Compound	Space group	Functional	Formation energy per atom [eV per atom]
Au₂InGaTe₄	I4̄2m, No. 121	PBEsol	-0.17